formula & case & method & remark & result \\
\hline
[Cr(H2O)6]³⁺ + C2H7NO ⇌ [Cr(C2H7NO)(H2O)5]³⁺ + H2O in water & ligand, in any protonation state: ethanolamine & r²SCAN-D4/SMD//B3LYP-D4 with no outer waters & the same calculation in ωB97M-V/SMD missed its lab check; the method's mean absolute error on like measurements is 8.8 log units & log10 of the binding constant at 25 °C 12.4 \\
the gas-phase reaction AsH2(OtBu) → AsH2(OH) + Me2C=CH2 & - & transition-state theory on PBE0-D3(BJ) & not checked against measurements & log10 of the high-pressure rate constant in s⁻¹ (200 °C) -10.5; log10 of the high-pressure rate constant in s⁻¹ (300 °C) -6.2; log10 of the high-pressure rate constant in s⁻¹ (400 °C) -3.1 \\
melt-quenched amorphous InGaZnO4 (quench rate 3 K/ps) & O atom (bonded to 1 Ga and 2 Zn at 1.85 to 2.07 Å), melt-quench model no. 5, without defects & r²SCAN with semicore states & such values missed their lab check; a learned potential made the glass & quadrupole coupling C_Q of ¹⁷O 4.72 MHz \\
otherwise hydrogen-covered germanium (110) face & band of the symmetric Ge-H stretch of GeH3 bonded to Ge (one mode per cell) at the reacting site after the step GeH4(g) → GeH3* + H* (at two bonded surface atoms (bare Ge and bare Ge)), in-plane cell area of 1.4 nm² & rev-vdW-DF2 & not checked against measurements; the product may have lower forms & infrared intensity (per cell, field normal to the surface) 46 km/mol \\
clean RuAl(110) & C atom (in C2H7NSi; bonded to 3 H and N; one of 2 alike) of reacted SiH3(NMe2) (split into C2H7NSi (on Al and Ru) and 2 × H (on Ru)), adsorbed at an areal density of 1.00/nm² & r²SCAN on r²SCAN+rVV10 geometries & other products may be lower & Bader charge of C (ground state) 0.32 e; Bader charge of C (with the core hole, counting its charge) -0.81 e; adsorbate's gain of Bader electrons with the core hole (which overstates the charge transfer) 0.54 \\
gaseous MoCp2F & name: bis(cyclopentadienyl)fluoromolybdenum & ωB97M-V//ωB97X-D3(BJ) & - & change in the anion's energy on relaxing from the neutral's geometry -0.32 eV \\
gaseous Sb(SH)3 & name: tris(sulfanyl)antimony & ωB97M-V//ωB97X-D3(BJ) & not checked against measurements & vertical ionization energy 9.11 eV; adiabatic ionization energy 8.73 eV; vertical electron affinity 0.07 eV; adiabatic electron affinity 1.14 eV; anion vertical detachment energy 2.81 eV \\
gas-phase reaction InMe2(nPr) → InHMe2 + propene & - & transition-state theory on r²SCAN-D4//PBE0-D3(BJ) & not checked against measurements & log10 of the high-pressure rate constant in s⁻¹ (200 °C) -1.5; log10 of the high-pressure rate constant in s⁻¹ (300 °C) 1.0; log10 of the high-pressure rate constant in s⁻¹ (400 °C) 2.8 \\
MoO2Cl(NH2) → MoO2(NH2) + Cl (gas phase) & - & PBE0-D3(BJ)//ωB97X-D3(BJ) & not checked against measurements & bond dissociation energy at 0 K 4.28 eV \\
gas-phase reaction Hf(CH3)2Cp2 + SiH(OSiH3)3 → Hf(Si(OSiH3)3)(CH3)Cp2 + CH4 & second reactant: a molecular model of a hydride; surface modeled: silica & ωB97X-D3(BJ) & - & reaction entropy at 298 K and 1 bar -46.4 J/(mol K); zero-point contribution to the reaction enthalpy 2.7 kJ/mol \\
O interstitial in amorphous In-Ga-Zn-O (In:Ga:Zn = 5:1:6) & Fermi energy at the conduction band edge, ½O2 reference, site relaxing to an O–O peroxide dimer in the 0 charge state, with Ga at 1.88 Å and Zn at 1.98 Å on one end, two Zn at 1.98 and 2.01 Å on the other & r2SCAN & a learned potential made the glass; not checked against measurements, and a related check on crystals missed; one site in one model; includes a lasting rearrangement of the glass & formation energy (charge -2) -0.64 eV \\
clean TiN(100) & reaction SiMe3(NEt2) → C7H18NSi* + H* (by C-H scission, on the surface's metal atoms; SiMe3(NEt2) = (diethylamino)trimethylsilane), 10 Pa gas pressure, 1.16 nm² cell & transition-state theory on rev-vdW-DF2//r²SCAN+rVV10 & this method missed its lab check on sticking probabilities; assumes that the H is carried off; with estimated vibrations & log10 of the net rate per site in s⁻¹, ignoring competing reactions (150 °C) -12.5; log10 of the net rate per site in s⁻¹, ignoring competing reactions (250 °C) -10.4; log10 of the net rate per site in s⁻¹, ignoring competing reactions (350 °C) -8.9; log10 of the net rate per site in s⁻¹, ignoring competing reactions (450 °C) -7.9 \\